{"formula": "Ba2Ca2P2Se", "sg": "I4/mmm", "xc": "r2SCAN+rVV10", "volume [Å³/atom]": 32.7}